Computed values

1. Li11GeAs5 (Cm): DFT-r2SCAN band centre from the Fermi level (filled shells, As 4p) -2.00 eV
2. Yb$_2$Fe$_{12}$P$_7$ (P$\bar{6}$): DFT-r2SCAN band centre from the Fermi level (filled shells, P 3p) -5.16 eV
3. La8As4Se3 (C2/m): r2SCAN+rVV10 band centre from the Fermi level (filled shells, As 4p) -2.56 eV, electrons per atom (filled shells, Se 4p) 4.5, band centre from the Fermi level (filled shells, Se 4p) -4.19 eV
4. La$_5$SnSe$_4$ (I4/m): r2SCAN+rVV10 band centre from the Fermi level (filled shells, Sn 5p) -1.61 eV, electrons per atom (filled shells, Se 4p) 4.5, band centre from the Fermi level (filled shells, Se 4p) -4.29 eV
5. YBiTe (P4/nmm): r2SCAN+rVV10 band centre from the Fermi level (filled shells, Te 5s) -10.89 eV, electrons per atom (filled shells, Te 5p) 4.6, band centre from the Fermi level (filled shells, Te 5p) -2.52 eV
6. ZrTiCSb (P$\bar{6}$m2): DFT-r2SCAN band centre from the Fermi level (filled shells, Sb 5s) -9.95 eV, electrons per atom (filled shells, Sb 5p) 3.5, band centre from the Fermi level (filled shells, Sb 5p) -3.56 eV
7. Hg$_3$Ga$_2$I$_2$ (P2/m): r2SCAN+rVV10 band centre from the Fermi level (filled shells, I 5p) -3.76 eV
8. La$_4$SbPTe$_2$ (P2/m): r2SCAN+rVV10 band centre from the Fermi level (filled shells, Sb 5p) -2.37 eV, electrons per atom (filled shells, P 3p) 3.8, band centre from the Fermi level (filled shells, P 3p) -2.64 eV, electrons per atom (filled shells, Te 5s) 1.6, band centre from the Fermi level (filled shells, Te 5s) -11.90 eV, electrons per atom (filled shells, Te 5p) 4.4
9. Zr$_3$CTe$_3$ (P2$_1$/m): DFT-r2SCAN band centre from the Fermi level (filled shells, Te 5p) -2.85 eV
10. Ca$_2$SnBi$_2$ (P6$_3$/mmc): r2SCAN+rVV10 band centre from the Fermi level (filled shells, Bi 6p) -2.28 eV
11. La$_2$Co$_3$PtAs$_4$ (P$\bar{4}$m2): DFT-r2SCAN band centre from the Fermi level (filled shells, Pt 5d) -3.74 eV, electrons per atom (filled shells, As 4s) 1.5, band centre from the Fermi level (filled shells, As 4s) -11.73 eV, electrons per atom (filled shells, As 4p) 3.6, band centre from the Fermi level (filled shells, As 4p) -4.11 eV
12. Sc$_4$SnC$_2$As (P$\bar{6}$m2): DFT-r2SCAN band centre from the Fermi level (filled shells, C 2p) -1.99 eV, electrons per atom (filled shells, As 4s) 1.7, band centre from the Fermi level (filled shells, As 4s) -10.70 eV, electrons per atom (filled shells, As 4p) 3.8, band centre from the Fermi level (filled shells, As 4p) -2.71 eV
13. Sn$_6$SbAs$_2$Te$_3$ (C2/m): r2SCAN+rVV10 band centre from the Fermi level (filled shells, Sb 5p) -3.04 eV, electrons per atom (filled shells, As 4s) 1.7, band centre from the Fermi level (filled shells, As 4s) -10.80 eV, electrons per atom (filled shells, As 4p) 3.6, band centre from the Fermi level (filled shells, As 4p) -3.18 eV, electrons per atom (filled shells, Te 5s) 1.8
14. HfNbSi2As2 (P4mm): DFT-r2SCAN band centre from the Fermi level (filled shells, As 4s) -11.08 eV, electrons per atom (filled shells, As 4p) 3.5, band centre from the Fermi level (filled shells, As 4p) -3.23 eV
15. CsCuUTe4 (P21/m): r2SCAN+rVV10 band centre from the Fermi level (filled shells, U 5f) -0.78 eV, electrons per atom (filled shells, Te 5s) 1.8, band centre from the Fermi level (filled shells, Te 5s) -10.81 eV, electrons per atom (filled shells, Te 5p) 4.4, band centre from the Fermi level (filled shells, Te 5p) -2.30 eV
16. La$_5$BiSb$_4$ (Immm): r2SCAN+rVV10 band centre from the Fermi level (filled shells, Bi 6p) -1.54 eV, electrons per atom (filled shells, Sb 5s) 1.5, band centre from the Fermi level (filled shells, Sb 5s) -8.47 eV, electrons per atom (filled shells, Sb 5p) 3.8, band centre from the Fermi level (filled shells, Sb 5p) -1.66 eV
17. BaNiScS$_3$ (Cmcm): DFT-r2SCAN band centre from the Fermi level (filled shells, S 3p) -3.83 eV
18. Sn$_3$SbAs$_4$ (Cmmm): DFT-r2SCAN band centre from the Fermi level (filled shells, Sb 5p) -3.93 eV, electrons per atom (filled shells, As 4s) 1.7, band centre from the Fermi level (filled shells, As 4s) -10.85 eV, electrons per atom (filled shells, As 4p) 3.6, band centre from the Fermi level (filled shells, As 4p) -3.29 eV
19. GaTi3VSe8 (R3m): DFT-r2SCAN band centre from the Fermi level (filled shells, V 3d) -1.69 eV, electrons per atom (filled shells, Se 4p) 4.5, band centre from the Fermi level (filled shells, Se 4p) -3.31 eV
20. Nb$_4$V$_2$C$_3$P$_3$ (C2/c): DFT-r2SCAN band centre from the Fermi level (filled shells, P 3p) -4.30 eV
21. SrIn$_2$SnBi$_2$ (Pmc2$_1$): r2SCAN+rVV10 band centre from the Fermi level (filled shells, Sn 5p) -2.77 eV, electrons per atom (filled shells, Bi 6s) 1.8, band centre from the Fermi level (filled shells, Bi 6s) -10.97 eV, electrons per atom (filled shells, Bi 6p) 3.5, band centre from the Fermi level (filled shells, Bi 6p) -2.69 eV
22. AuGe2S2 (C2/m): r2SCAN+rVV10 band centre from the Fermi level (filled shells, S 3p) -3.41 eV
23. La3CTe (P21/m): r2SCAN+rVV10 band centre from the Fermi level (filled shells, Te 5s) -11.72 eV, electrons per atom (filled shells, Te 5p) 4.4, band centre from the Fermi level (filled shells, Te 5p) -3.51 eV
24. RbMnUSe$_3$ (Cmcm): r2SCAN+rVV10 band centre from the Fermi level (filled shells, U 5f) -0.77 eV, electrons per atom (filled shells, Se 4p) 4.7, band centre from the Fermi level (filled shells, Se 4p) -3.57 eV